[r2SCAN+U+rVV10 shifted to the HSE06 gap] Mn2MgBr6 (space group No. 12): refractive index at 589 nm (at 36° from c) = 1.92, refractive index at 589 nm (along b) = 1.96, refractive index at 589 nm (at 49° from a) = 1.96
[r2SCAN shifted to the HSE06 gap] Na2CaPuF8 (space group I-4m2): refractive index at 589 nm (across c) = 1.51, refractive index at 589 nm (along c) = 1.52
[r2SCAN+rVV10 shifted to the HSE06 gap] orthorhombic ZnCl2: refractive index at 589 nm (along a) = 1.77, refractive index at 589 nm (along b) = 1.77, refractive index at 589 nm (along c) = 1.78 [measured: ZnCl2 (phase not stated): refractive index = 1.687 (single crystal, at 589.3 nm, in the basal plane, birefringent uniaxial form), refractive index = 1.713 (single crystal, at 589.3 nm, along c, birefringent uniaxial form)]
[r2SCAN shifted to the HSE06 gap] CeSrRb2O4 (space group No. 10): refractive index at 589 nm (at 40° from c) = 1.80, refractive index at 589 nm (along b) = 1.88, refractive index at 589 nm (at 22° from a) = 1.94
[r2SCAN shifted to the HSE06 gap] CsFeInH6 (space group P312): refractive index at 589 nm (across c) = 2.15, refractive index at 589 nm (along c) = 1.92
[r2SCAN shifted to the HSE06 gap] HgCr2Se3S (space group Imm2): refractive index at 589 nm (along a) = 3.94, refractive index at 589 nm (along b) = 3.84, refractive index at 589 nm (along c) = 3.97
[r2SCAN shifted to the HSE06 gap] AuGdOSe (space group No. 67): refractive index at 589 nm (along a) = 3.47, refractive index at 589 nm (along b) = 3.72, refractive index at 589 nm (along c) = 3.03
[r2SCAN+rVV10 shifted to the HSE06 gap] TaSrCsS4 (space group No. 11): refractive index at 589 nm (nearly perpendicular to the ab plane) = 2.18, refractive index at 589 nm (along b) = 2.21, refractive index at 589 nm (at 3° from a) = 2.24
[r2SCAN+rVV10 shifted to the HSE06 gap] Rb3CuS2 (space group R-3c): refractive index at 589 nm (across c) = 1.85, refractive index at 589 nm (along c) = 2.02
[r2SCAN+rVV10 shifted to the HSE06 gap] SnAs4S7 (space group No. 11): refractive index at 589 nm (nearly perpendicular to the ab plane) = 3.47, refractive index at 589 nm (at 5° from a) = 4.09, refractive index at 589 nm (along b) = 4.88
[r2SCAN shifted to the HSE06 gap] Bi6HfO16P2 (space group No. 5): refractive index at 589 nm (at 9° from a) = 2.13, refractive index at 589 nm (along b) = 2.19, refractive index at 589 nm (nearly perpendicular to the ab plane) = 2.22
[r2SCAN shifted to the HSE06 gap] Na2CuCl4 (space group C2/m): refractive index at 589 nm (at 43° from c) = 1.59, refractive index at 589 nm (along b) = 1.75, refractive index at 589 nm (at 44° from a) = 1.77
[r2SCAN shifted to the HSE06 gap] TaScMg2O6 (space group No. 146): refractive index at 589 nm (across c) = 1.99, refractive index at 589 nm (along c) = 1.94
[r2SCAN+rVV10 shifted to the HSE06 gap] Cu2AgFrSe2 (space group No. 12): refractive index at 589 nm (along c) = 2.25, refractive index at 589 nm (along a) = 2.48, refractive index at 589 nm (along b) = 2.58
[r2SCAN+U shifted to the HSE06 gap] Fe(SeO3)2 (space group P21/c): refractive index at 589 nm (at 21° from c) = 1.71, refractive index at 589 nm (along b) = 2.24, refractive index at 589 nm (at 13° from a) = 2.84
[r2SCAN+rVV10 shifted to the HSE06 gap] K6Te2Se (space group No. 71): refractive index at 589 nm (along a) = 1.96, refractive index at 589 nm (along b) = 1.97, refractive index at 589 nm (along c) = 1.97
[r2SCAN+rVV10 shifted to the HSE06 gap] C12H10N2O3 (space group No. 2): refractive index at 589 nm (at 44° from a) = 1.75, refractive index at 589 nm (at 34° from b) = 1.90, refractive index at 589 nm (at 54° from a) = 2.11
[r2SCAN+rVV10 shifted to the HSE06 gap] EuCaBr4 (space group No. 10): refractive index at 589 nm (perpendicular to the bc plane) = 1.74, refractive index at 589 nm (along c) = 1.79, refractive index at 589 nm (along b) = 1.81
[r2SCAN+rVV10 shifted to the HSE06 gap] PtPTe (space group No. 60): refractive index at 589 nm (along a) = 4.51, refractive index at 589 nm (along b) = 4.52, refractive index at 589 nm (along c) = 4.58
[r2SCAN+rVV10 shifted to the HSE06 gap] UNaCl4 (space group No. 12): refractive index at 589 nm (at 42° from a) = 1.81, refractive index at 589 nm (at 30° from c) = 1.82, refractive index at 589 nm (along b) = 2.10
[r2SCAN+U shifted to the HSE06 gap] CsMo2O3(PO4)2 (space group P21/c): refractive index at 589 nm (at 21° from c) = 1.87, refractive index at 589 nm (along b) = 1.89, refractive index at 589 nm (at 35° from a) = 1.96
[r2SCAN+rVV10 shifted to the HSE06 gap] ZrTl2Br6 (space group No. 148): refractive index at 589 nm (across c) = 2.27, refractive index at 589 nm (along c) = 2.23
[r2SCAN shifted to the HSE06 gap] Cd2KRb3H8 (space group No. 164): refractive index at 589 nm (across c) = 1.74, refractive index at 589 nm (along c) = 1.75
[r2SCAN+rVV10 shifted to the HSE06 gap] CaBa3Se4 (space group No. 65): refractive index at 589 nm (along a) = 2.35, refractive index at 589 nm (along b) = 2.35, refractive index at 589 nm (along c) = 2.34
[r2SCAN+U+rVV10 shifted to the HSE06 gap] SnTiCsCl6 (space group No. 5): refractive index at 589 nm (nearly perpendicular to the ab plane) = 1.82, refractive index at 589 nm (along b) = 1.84, refractive index at 589 nm (at 9° from a) = 1.99
[r2SCAN+rVV10 shifted to the HSE06 gap] HfS2I2 (space group C2/m): refractive index at 589 nm (nearly perpendicular to the ab plane) = 2.42, refractive index at 589 nm (at 7° from a) = 2.57, refractive index at 589 nm (along b) = 2.62
[r2SCAN+U+rVV10 shifted to the HSE06 gap] CrFe2Br8 (space group No. 8): refractive index at 589 nm (along b) = 1.99, refractive index at 589 nm (at 32° from c) = 2.28, refractive index at 589 nm (at 33° from a) = 2.59
[r2SCAN+rVV10 shifted to the HSE06 gap] C14H22N2NiO4S4 (space group No. 2): refractive index at 589 nm (at 22° from c) = 1.64, refractive index at 589 nm (at 44° from a) = 1.82, refractive index at 589 nm (at 28° from b) = 2.32
[r2SCAN+rVV10 shifted to the HSE06 gap] C6H15NO4 (space group P-3): refractive index at 589 nm (across c) = 1.59, refractive index at 589 nm (along c) = 1.60
[r2SCAN shifted to the HSE06 gap+SOC] Bi2Ag3K2Cs (space group No. 166): refractive index at 589 nm (across c) = 4.13, refractive index at 589 nm (along c) = 4.47
[r2SCAN shifted to the HSE06 gap] Y2SbH3 (space group C2/m): refractive index at 589 nm (along b) = 3.13, refractive index at 589 nm (nearly perpendicular to the bc plane) = 3.74, refractive index at 589 nm (at 6° from c) = 3.87
[r2SCAN+U shifted to the HSE06 gap] Ni2CaO4 (space group No. 15): refractive index at 589 nm (at 17° from a) = 2.40, refractive index at 589 nm (at 56° from c) = 2.50, refractive index at 589 nm (along b) = 2.71